Q: What does r2SCAN+rVV10 give for the reaction SiH3(NiPr2) → SiH3* + NiPr2* (dissociative adsorption) on bare Ge(100) with asymmetric dimers in a p(2×2) arrangement (surface cell area 1.28 nm²)?
A: The R(Si-Ge) in the transition-state geometry, new bond is 2.39 Å, the R(N-Ge) in the transition-state geometry, new bond is 1.97 Å, the d(Si–N) at the TS (bond cleaved) is 2.56 Å and the lower bound on the imaginary frequency of the transition state is 158 cm-1.